Sc6AuIn5 in Cmmm | r2SCAN meta-GGA | magnetic moment: 0.00 μB per atom